r²SCAN predicts that MgMo5Zn4Al10 [#87] has a formation energy of -0.28 eV/atom.

LDA predicts that BaAl2As2 [#14] has a formation energy of -0.73 eV/atom.

r2SCAN+U+rVV10 gives Cu2Si2O5 [#97] a formation energy of -2.14 eV/atom.

HSE06 gives Li2SiO3 [#36] a formation energy of -2.63 eV/atom. When Li2SiO3 (Cmc21) is measured, the formation enthalpy is -1649.5 kJ/mol (single crystal, 298.15 K).